Simulation summary

- gaseous InH2Ph, name: dihydrido(phenyl)indium: ωB97X-D3(BJ) In-H distance (center to ligand) 1.724 Å, In-C distance (center to ligand) 2.128 Å, C-In-H angle 119 degrees, H-In-H angle 122 degrees
- gaseous [InH2(NH2)]2: PBE0-D3(BJ) In-H distance (centre to ligand) 1.722 Å, In-N distance (centre to ligand) 2.218 Å, intrinsic atomic orbital charge on the central In 0.69 e, Bader charge on the central In 1.29 e, distance between the two central atoms 3.316 Å
- gaseous InHMe2: PBE0-D3(BJ) In-H distance (centre to ligand) 1.738 Å, In-C distance (centre to ligand) 2.158 Å, intrinsic atomic orbital charge on the central In 0.86 e, Bader charge on the central In 1.19 e
- gaseous InHCl⁻, singlet, anion of: chlorohydridoindium: ωB97X-D3(BJ) In-H distance 1.882 Å, In-Cl distance 2.567 Å, Cl-In-H angle 94 degrees
- gaseous InHCl2: PBE0-D3(BJ) In-H distance (centre to ligand) 1.695 Å, In-Cl distance (centre to ligand) 2.314 Å, intrinsic atomic orbital charge on the central In 0.91 e, Bader charge on the central In 1.44 e
- gaseous InH2Ph⁺, doublet, cation of: dihydrido(phenyl)indium: ωB97X-D3(BJ) In-H distance (center to ligand) 1.681 Å, In-C distance (center to ligand) 2.345 Å, C-In-H angle 104 degrees, H-In-H angle 151 degrees
- gaseous InHMeCl⁺, doublet, cation of: chlorohydrido(methyl)indium: ωB97X-D3(BJ) In-H distance (center to ligand) 1.662 Å, In-C distance 2.513 Å, In-Cl distance 2.227 Å, C-In-Cl angle 97 degrees, C-In-H angle 103 degrees, Cl-In-H angle 160 degrees
- gaseous [InH2(OEt)]2: PBE0-D3(BJ) In-H distance (centre to ligand) 1.716 Å, In-O distance (centre to ligand) 2.158 Å, intrinsic atomic orbital charge on the central In 0.79 e, Bader charge on the central In 1.39 e, distance between the two central atoms 3.333 Å
- gaseous InHBr2⁻, doublet, anion of: dibromohydridoindium: ωB97X-D3(BJ) In-H distance 1.774 Å, In-Br distance (center to ligand) 2.599 Å, Br-In-Br angle 105 degrees, Br-In-H angle 107 degrees
- gaseous InH2(SiMe3): PBE0-D3(BJ) In-H distance (centre to ligand) 1.741 Å, In-Si distance (centre to ligand) 2.589 Å, intrinsic atomic orbital charge on the central In 0.38 e, Bader charge on the central In 0.81 e
- gaseous InH(OMe), name: hydrido(methoxo)indium: ωB97X-D3(BJ) In-H distance (center to ligand) 1.757 Å, In-O distance 1.994 Å, H-In-O angle 113 degrees
- gaseous InH2(SMe): PBE0-D3(BJ) In-H distance (centre to ligand) 1.712 Å, In-S distance (centre to ligand) 2.377 Å, intrinsic atomic orbital charge on the central In 0.58 e, Bader charge on the central In 1.14 e
- gaseous InH2(hmds)⁻, doublet, anion of: (bis(trimethylsilyl)amido)dihydridoindium: ωB97X-D3(BJ) In-H distance (center to ligand) 1.788 Å, In-N distance 2.187 Å, H-In-H angle 112 degrees, H-In-N angle 105 degrees
- gaseous InH2(NHtBu), name: (tert-butylamido)dihydridoindium: ωB97X-D3(BJ) In-H distance (center to ligand) 1.709 Å, In-N distance 2.007 Å, H-In-H angle 127 degrees, smallest H-In-N angle 112 degrees, largest H-In-N angle 121 degrees